Computed values

The band of the O-H stretch of hydrogen-bonded OH bonded to two Al (the lower in wavenumber of 2 such; 3 modes per cell) at the reacting site before the step O-SiMe3* + ZnEt2 → O-ZnEt* + SiMe3Et (earlier: SiMe3(NMe2) binds at O-H and loses NMe2 as HNMe2) on hydroxylated α-Al2O3(0001), with 15.3 bridging OH per nm² (1.4 nm² cell) was studied in rev-vdW-DF2 (remark: not checked against measurements), where its infrared intensity per cell for polarization perpendicular to the surface equals 4.8 km/mol.
The band of the twist of NH2 bonded to two Si (mixed with the Mo-N stretch of N bonded to Mo and Si; one mode per cell) at the reacting site after the step N-H* + MoCl5 → N-MoCl4* + HCl on β-Si₃N₄(0001) with 6.0 NH₂/nm² and 6.0 NH/nm² (simulation cell of 1.5 nm²) was studied in rev-vdW-DF2 (remark: not checked against measurements; other bonds also changed, which the equation doesn't show; the product may have lower forms), where its infrared intensity per cell for polarization perpendicular to the surface equals 30 km/mol.
Within rev-vdW-DF2, the band of the umbrella of CH3 bonded to C (2 modes per cell) at the reacting site before the step ZnEt* → Zn* + Et* (earlier: ZnEt2 dissociates at its bond to Et) on pristine Ru(0001) (simulation cell of 1.0 nm²) (remark: not checked against measurements) is found to have an infrared intensity per cell for polarization perpendicular to the surface of 3.8 km/mol.
Within rev-vdW-DF2, the band of the symmetric C-H stretch of CH3 bonded to Si (3 modes per cell) at the reacting site before the step O-SiMe3* + InMe3 → O-InMe2* + SiMe4 (earlier: SiMe3(NMe2) binds at O-H and loses NMe2 as HNMe2) on hydroxylated α-cristobalite SiO₂(101) (single silanols, 4.9 OH/nm²) (simulation cell of 1.6 nm²) (remark: not checked against measurements) is found to have an infrared intensity per cell for polarization perpendicular to the surface of 2.5 km/mol.